LDA predicts that wurtzite ZnO with Ca on 8.33% of the cation sites (stress-free, one quasi-random Zn44Ca4O48 cell, uniform polarization reversal through the layered hexagonal structure) (remark: the same calculation in r2SCAN+rVV10 missed its lab check; real films switch at far lower fields) has an intrinsic coercive field for forward switching, from the steepest slope of the energy path of 17.1 MV/cm and an intrinsic coercive field from the maximum slope of the switching path, backward of 17.1 MV/cm.

PBEsol predicts that Ti-alloyed polar Pca2₁ ZrO2 with Ti on 18.8% of cation sites (stress-free boundary conditions, one quasirandom Zr26Ti6O64 simulation cell, whole-cell polarization switching that swaps polar and spacer layers) (remark: the same calculation in r2SCAN+rVV10 missed its lab check; another path to the same state is lower; real films switch at far lower fields) has an intrinsic coercive field for forward switching, from the steepest slope of the energy path of 8.1 MV/cm and an intrinsic coercive field from the maximum slope of the switching path, backward of 11.5 MV/cm.

r2SCAN predicts that HfO2:(V,N) in the polar Pca2₁ phase, 3.12% cation-site V and 1.56% anion-site N (stress-free, one Hf31VO63N SQS, homogeneous ferroelectric reversal along the tetragonal-mediated path) (remark: the same calculation in r2SCAN+rVV10 missed its lab check; the tetragonal structure is distorted; real films switch at far lower fields) has an intrinsic coercive field for forward switching, from the steepest slope of the energy path of 19.1 MV/cm and an intrinsic coercive field from the maximum slope of the switching path, backward of 19.7 MV/cm.

LDA gives wurtzite-structure Al0.67Sc0.33N with 16.7% of its cation sites occupied by La (Al24Sc16La8N48 SQS (one configuration), (0001) film strained biaxially by -3%, homogeneous +P to -P or reverse switching through the layered hexagonal structure) (remark: the same calculation in r2SCAN+rVV10 missed its lab check; real films switch at far lower fields) an intrinsic coercive field for forward switching, from the steepest slope of the energy path of 39.1 MV/cm and an intrinsic coercive field from the maximum slope of the switching path, backward of 40.3 MV/cm.

LDA gives Ce-alloyed polar Pca2₁ ZrO2 with Ce on 6.25% of cation sites ((001) film, -3% biaxial strain, Zr30Ce2O64 SQS cell, homogeneous polarization switching via Pbcm with O crossing the cation planes) (remark: the same calculation in r2SCAN+rVV10 missed its lab check; real films switch at far lower fields) an intrinsic coercive field for forward switching, from the steepest slope of the energy path of 16.9 MV/cm and an intrinsic coercive field from the maximum slope of the switching path, backward of 16.9 MV/cm.

LDA gives Ce-alloyed polar Pca2₁ Hf0.5Zr0.5O2 with Ce on 6.25% of cation sites (biaxially strained (0%) (001) film, single Hf15Zr15Ce2O64 SQS, coherent polarization reversal through the tetragonal structure) (remark: the same calculation in r2SCAN+rVV10 missed its lab check; real films switch at far lower fields) an intrinsic coercive field for forward switching, from the steepest slope of the energy path of 11.5 MV/cm and an intrinsic coercive field from the maximum slope of the switching path, backward of 11.0 MV/cm.

r²SCAN+rVV10 predicts that polar orthorhombic (Pca21) Hf0.5Zr0.5O2 with Al on 6.25% of the cation sites and compensating vacancies on 1.56% of the O sites ((001) film at -2% biaxial strain, one quasi-random Hf15Zr15Al2O63 cell, uniform polarization reversal with oxygen crossing the cation planes, through Pbcm) (remark: this method missed its lab check; real films switch at far lower fields) has an intrinsic coercive field for forward switching, from the steepest slope of the energy path of 16.5 MV/cm and an intrinsic coercive field from the maximum slope of the switching path, backward of 12.6 MV/cm.

PBEsol gives polar orthorhombic (Pca21) Hf0.5Zr0.5O2 with Ti on 6.25% of the cation sites ((001) film at +1% biaxial strain, one quasi-random Hf15Zr15Ti2O64 cell, uniform polarization reversal with oxygen crossing the cation planes, through Pbcm) (remark: the same calculation in r2SCAN+rVV10 missed its lab check; real films switch at far lower fields) an intrinsic coercive field for forward switching, from the steepest slope of the energy path of 15.1 MV/cm and an intrinsic coercive field from the maximum slope of the switching path, backward of 15.2 MV/cm.

LDA gives Sc-substituted wurtzite AlN (25% of all cation sites) with neighboring c-plane cation layers filled one by one (stress-free conditions, Al36Sc12N48 computational cell, concerted polarization reversal of the whole cell via the layered hexagonal geometry) (remark: the same calculation in r2SCAN+rVV10 missed its lab check; real films switch at far lower fields) an intrinsic coercive field for forward switching, from the steepest slope of the energy path of 19.6 MV/cm and an intrinsic coercive field from the maximum slope of the switching path, backward of 19.7 MV/cm.

PBEsol predicts that Sr-substituted polar orthorhombic ZrO2 with Sr on 3.12% of cation sites and 1.56% of the O sites vacant to compensate it ((111) film, +1% biaxial strain, Zr31SrO63 SQS cell, homogeneous polarization switching via Pbcm with O crossing the cation planes) (remark: the same calculation in r2SCAN+rVV10 missed its lab check; real films switch at far lower fields) has an intrinsic coercive field for forward switching, from the steepest slope of the energy path of 16.4 MV/cm and an intrinsic coercive field from the maximum slope of the switching path, backward of 14.9 MV/cm.

r²SCAN+rVV10 predicts that wurtzite-structure AlN with 33.3% of its cation sites occupied by Sc (Al32Sc16N48 SQS (one configuration), (0001) film strained biaxially by +2%, homogeneous +P to -P or reverse switching through the layered hexagonal structure) (remark: this method missed its lab check; real films switch at far lower fields) has an intrinsic coercive field for forward switching, from the steepest slope of the energy path of 13.7 MV/cm and an intrinsic coercive field from the maximum slope of the switching path, backward of 13.6 MV/cm.

r2SCAN gives polar orthorhombic (Pca2_1) ZrO2, Gd on 6.25% of cation sites, Ce on 3.12% of cation sites, compensating O vacancies on 1.56% of O sites (stress-free, one Zr29Gd2CeO63 SQS, homogeneous ferroelectric reversal along the tetragonal-mediated path) (remark: the same calculation in r2SCAN+rVV10 missed its lab check; real films switch at far lower fields) an intrinsic coercive field for forward switching, from the steepest slope of the energy path of 7.0 MV/cm and an intrinsic coercive field from the maximum slope of the switching path, backward of 3.5 MV/cm.

r2SCAN predicts that polar orthorhombic (Pca21) HfO2 with Zr on 25% of the cation sites (stress-free, one quasi-random Hf24Zr8O64 cell, uniform polarization reversal through the tetragonal structure) (remark: the same calculation in r2SCAN+rVV10 missed its lab check; real films switch at far lower fields) has an intrinsic coercive field for forward switching, from the steepest slope of the energy path of 17.0 MV/cm and an intrinsic coercive field from the maximum slope of the switching path, backward of 16.8 MV/cm.

PBEsol gives wurtzite-structure ZnO with 16.7% of its cation sites occupied by Mg (Zn40Mg8O48 SQS (one configuration), (0001) film strained biaxially by -3%, homogeneous +P to -P or reverse switching through the layered hexagonal structure) (remark: the same calculation in r2SCAN+rVV10 missed its lab check; real films switch at far lower fields) an intrinsic coercive field for forward switching, from the steepest slope of the energy path of 48.8 MV/cm and an intrinsic coercive field from the maximum slope of the switching path, backward of 47.2 MV/cm.

PBEsol gives polar orthorhombic (Pca2_1) Hf0.5Zr0.5O2, Al on 6.25% of cation sites, Si on 3.12% of cation sites, compensating O vacancies on 1.56% of O sites (stress-free boundary conditions, one quasirandom Zr15Hf14Al2SiO63 simulation cell, whole-cell polarization switching that swaps polar and spacer layers) (remark: the same calculation in r2SCAN+rVV10 missed its lab check; the polar phase is strongly distorted; real films switch at far lower fields) an intrinsic coercive field for forward switching, from the steepest slope of the energy path of 7.2 MV/cm and an intrinsic coercive field from the maximum slope of the switching path, backward of 5.4 MV/cm.

PBEsol predicts that wurtzite-structure AlN with 41.7% of its cation sites occupied by Sc (Al28Sc20N48 SQS (one configuration), (0001) film strained biaxially by -1%, homogeneous +P to -P or reverse switching through the layered hexagonal structure) (remark: the same calculation in r2SCAN+rVV10 missed its lab check; real films switch at far lower fields) has an intrinsic coercive field for forward switching, from the steepest slope of the energy path of 18.1 MV/cm and an intrinsic coercive field from the maximum slope of the switching path, backward of 18.3 MV/cm.

r²SCAN+rVV10 gives Ca-substituted polar orthorhombic ZrO2 with Ca on 3.12% of cation sites and 1.56% of the O sites vacant to compensate it (stress-free boundary conditions, one quasirandom Zr31CaO63 simulation cell, whole-cell polarization switching that swaps polar and spacer layers) (remark: this method missed its lab check; real films switch at far lower fields) an intrinsic coercive field for forward switching, from the steepest slope of the energy path of 8.1 MV/cm and an intrinsic coercive field from the maximum slope of the switching path, backward of 7.2 MV/cm.

r²SCAN+rVV10 gives Mg-substituted polar orthorhombic HfO2 with Mg on 3.12% of cation sites and 1.56% of the O sites vacant to compensate it ((111) film, 0% biaxial strain, Hf31MgO63 SQS cell, homogeneous polarization switching via Pbcm with O crossing the cation planes) (remark: this method missed its lab check; real films switch at far lower fields) an intrinsic coercive field for forward switching, from the steepest slope of the energy path of 18.1 MV/cm and an intrinsic coercive field from the maximum slope of the switching path, backward of 17.3 MV/cm.

r2SCAN gives polar orthorhombic (Pca21) Hf0.5Zr0.5O2 with Y on 6.25% of the cation sites and compensating vacancies on 1.56% of the O sites ((111) film at +2% biaxial strain, one quasi-random Hf15Zr15Y2O63 cell, uniform polarization reversal with the polar and spacer layers swapping roles) (remark: the same calculation in r2SCAN+rVV10 missed its lab check; real films switch at far lower fields) an intrinsic coercive field for forward switching, from the steepest slope of the energy path of 7.2 MV/cm and an intrinsic coercive field from the maximum slope of the switching path, backward of 6.0 MV/cm.

LDA gives Sc-doped wurtzite AlN (16.7% of cations replaced), dopants in full columns along [0001] (stress-free conditions, Al40Sc8N48 computational cell, concerted polarization reversal of the whole cell via the layered hexagonal geometry) (remark: the same calculation in r2SCAN+rVV10 missed its lab check; real films switch at far lower fields) an intrinsic coercive field for forward switching, from the steepest slope of the energy path of 19.4 MV/cm and an intrinsic coercive field from the maximum slope of the switching path, backward of 19.5 MV/cm.

PBEsol predicts that Mg-substituted polar orthorhombic HfO2 with Mg on 6.25% of cation sites and 3.12% of the O sites vacant to compensate it (stress-free, single Hf30Mg2O62 special quasirandom structure, collective polarization reversal through the Pbcm intermediate with oxygen crossing the cation planes) (remark: the same calculation in r2SCAN+rVV10 missed its lab check; real films switch at far lower fields) has an intrinsic coercive field for forward switching, from the steepest slope of the energy path of 22.6 MV/cm and an intrinsic coercive field from the maximum slope of the switching path, backward of 17.3 MV/cm.

r2SCAN gives Pca2₁ Hf0.5Zr0.5O2 with Ga on 6.25% and Ta on 6.25% of the cation sites (stress-free boundary conditions, one quasirandom Hf14Zr14Ga2Ta2O64 simulation cell, whole-cell polarization switching that swaps polar and spacer layers) (remark: the same calculation in r2SCAN+rVV10 missed its lab check; another path to the same state is lower; real films switch at far lower fields) an intrinsic coercive field for forward switching, from the steepest slope of the energy path of 10.4 MV/cm and an intrinsic coercive field from the maximum slope of the switching path, backward of 9.5 MV/cm.

PBEsol predicts that Pca2₁ ZrO2 with La on 6.25% and Ta on 6.25% of the cation sites (stress-free boundary conditions, one quasirandom Zr28La2Ta2O64 simulation cell, whole-cell polarization switching that swaps polar and spacer layers) (remark: the same calculation in r2SCAN+rVV10 missed its lab check; real films switch at far lower fields) has an intrinsic coercive field for forward switching, from the steepest slope of the energy path of 8.0 MV/cm and an intrinsic coercive field from the maximum slope of the switching path, backward of 9.0 MV/cm.

r²SCAN+rVV10 gives Mn-substituted polar orthorhombic ZrO2 with Mn on 6.25% of cation sites and 3.12% of the O sites vacant to compensate it (stress-free, single Zr30Mn2O62 special quasirandom structure, collective polarization reversal through the Pbcm intermediate with oxygen crossing the cation planes) (remark: this method missed its lab check; real films switch at far lower fields) an intrinsic coercive field for forward switching, from the steepest slope of the energy path of 13.8 MV/cm and an intrinsic coercive field from the maximum slope of the switching path, backward of 13.8 MV/cm.

PBEsol predicts that Sn-alloyed polar Pca2₁ HfO2 with Sn on 3.12% of cation sites (stress-free, single Hf31SnO64 special quasirandom structure, collective polarization reversal through the Pbcm intermediate with oxygen crossing the cation planes) (remark: the same calculation in r2SCAN+rVV10 missed its lab check; real films switch at far lower fields) has an intrinsic coercive field for forward switching, from the steepest slope of the energy path of 17.6 MV/cm and an intrinsic coercive field from the maximum slope of the switching path, backward of 17.6 MV/cm.

r²SCAN+rVV10 predicts that orthorhombic Pca2₁ HfO2 with Zr on 75% of cation sites, the dopants ordered in consecutive neighbouring cation planes perpendicular to the polar phase's b axis (no applied stress, Zr24Hf8O64 supercell, polarization reversed uniformly by way of the tetragonal phase) (remark: this method missed its lab check; real films switch at far lower fields) has an intrinsic coercive field for forward switching, from the steepest slope of the energy path of 13.0 MV/cm and an intrinsic coercive field from the maximum slope of the switching path, backward of 13.0 MV/cm.

r²SCAN+rVV10 predicts that Ca-substituted polar orthorhombic ZrO2 with Ca on 3.12% of cation sites and 1.56% of the O sites vacant to compensate it ((111) film, -2% biaxial strain, Zr31CaO63 SQS cell, homogeneous polarization switching via Pbcm with O crossing the cation planes) (remark: this method missed its lab check; real films switch at far lower fields) has an intrinsic coercive field for forward switching, from the steepest slope of the energy path of 13.3 MV/cm and an intrinsic coercive field from the maximum slope of the switching path, backward of 14.3 MV/cm.

LDA predicts that polar orthorhombic (Pca21) HfO2 with Al on 6.25% of the cation sites, Ce on 3.12% of the cation sites and compensating vacancies on 1.56% of the O sites (stress-free, one quasi-random Hf29Al2CeO63 cell, uniform polarization reversal with oxygen crossing the cation planes, through Pbcm) (remark: the same calculation in r2SCAN+rVV10 missed its lab check; includes an atom's hop to another site; real films switch at far lower fields) has an intrinsic coercive field for forward switching, from the steepest slope of the energy path of 16.7 MV/cm and an intrinsic coercive field from the maximum slope of the switching path, backward of 15.8 MV/cm.

LDA predicts that Pb-substituted polar orthorhombic ZrO2 with Pb on 3.12% of cation sites and 1.56% of the O sites vacant to compensate it (stress-free, single Zr31PbO63 special quasirandom structure, collective polarization reversal through the Pbcm intermediate with oxygen crossing the cation planes) (remark: the same calculation in r2SCAN+rVV10 missed its lab check; real films switch at far lower fields) has an intrinsic coercive field for forward switching, from the steepest slope of the energy path of 13.8 MV/cm and an intrinsic coercive field from the maximum slope of the switching path, backward of 13.8 MV/cm.

LDA gives Mg-substituted polar orthorhombic ZrO2 with Mg on 3.12% of cation sites and 1.56% of the O sites vacant to compensate it (uniform switching with polar-spacer interchange, (001) film, ε_biax = -1%, one quasirandom Zr31MgO63 cell) (remark: the same calculation in r2SCAN+rVV10 missed its lab check; real films switch at far lower fields) an intrinsic coercive field for forward switching, from the steepest slope of the energy path of 8.9 MV/cm and an intrinsic coercive field from the maximum slope of the switching path, backward of 6.8 MV/cm.

r2SCAN predicts that Ce-alloyed polar Pca2₁ HfO2 with Ce on 6.25% of cation sites (uniform switching with polar-spacer interchange, (111) film, ε_biax = -1%, one quasirandom Hf30Ce2O64 cell) (remark: the same calculation in r2SCAN+rVV10 missed its lab check; another path to the same state is lower; real films switch at far lower fields) has an intrinsic coercive field for forward switching, from the steepest slope of the energy path of 12.4 MV/cm and an intrinsic coercive field from the maximum slope of the switching path, backward of 12.4 MV/cm.

r²SCAN+rVV10 predicts that Pca2₁ Hf0.5Zr0.5O2 with Ga on 12.5% and Ta on 12.5% of the cation sites (stress-free, single Hf12Zr12Ga4Ta4O64 special quasirandom structure, collective polarization reversal through the Pbcm intermediate with oxygen crossing the cation planes) (remark: this method missed its lab check; real films switch at far lower fields) has an intrinsic coercive field for forward switching, from the steepest slope of the energy path of 13.9 MV/cm and an intrinsic coercive field from the maximum slope of the switching path, backward of 14.7 MV/cm.